Calculated properties

CdZn4S2Se3 [R3m] by PET-OMat-S (machine-learned potential) => lowest zone-centre optic mode frequency (negative when imaginary) 33.76 cm⁻¹
Pt5Rh6Ta [Cmmm, #65] by PBEsol => lowest zone-centre optic mode frequency (negative when imaginary) 95.95 cm⁻¹
Hg2Cd2SSe3 [P3m1, #156] by Stillinger-Weber (force field) => lowest zone-centre optic mode frequency (negative when imaginary) 37.27 cm⁻¹
NbNi2Al [P63/mmc] by PBEsol => lowest zone-centre optic mode frequency (negative when imaginary) 118.4 cm⁻¹